monoclinic HfZr₂TiTe₈ [No. 10]; PBE+D3(BJ); enthalpy of mixing ΔH_mix from the P2/m end members Hf₃TiTe₈ and Zr₃TiTe₈ 0.757 meV atom⁻¹